DFT results

Co(Me-amd)2 adsorbed on Si-terminated CoSi2(111) precovered with 8.1 Cl per nm², 1.49 nm² cell, Me-amd: N,N'-dimethylacetamidinate by RPBE//rev-vdW-DF2 (remark: the same calculation in rev-vdW-DF2 missed its lab check on clean surfaces; the surface itself rearranges; includes a transfer of charge that depends on the cell, and is probably overstated) -> E_ads (negative if bound) -0.51 eV
clean monoclinic HfO2(-111) substrate after CH2F2 adsorption, non-dissociative adsorption, θ = 0.76 nm⁻² by rev-vdW-DF2//r2SCAN+rVV10 (remark: not checked against measurements) -> adsorption energy E_ads (negative = exothermic) -0.65 eV
Rh(EtCp)(CO)2 adsorbed on Rh(111) precovered with 7.6 O per nm², periodic surface cell of 1.57 square nanometres by RPBE//rev-vdW-DF2 (remark: the same calculation in rev-vdW-DF2 missed its lab check on clean surfaces; the layer rearranges into a higher form than its reference, and a lower one may exist; the layer has a lower arrangement that the search missed; the search may have missed a lower arrangement of the layer) -> E_ads (negative if bound) -0.31 eV
RuO4 adsorbed on Si(111), with one Cl on each top Si atom, coverage 0.87 per nm², intact by r2SCAN+rVV10 (remark: not checked against measurements; at best metastable, as a reacted form is lower in r2SCAN+rVV10) -> adsorption energy E_ads (negative = exothermic) -0.27 eV